Simulation summary

Formula & Space group & Functional & E$_{f}$ [eV atom⁻¹] \\
\hline
iron palladium & Pmmm & DFT-r2SCAN & -0.1 \\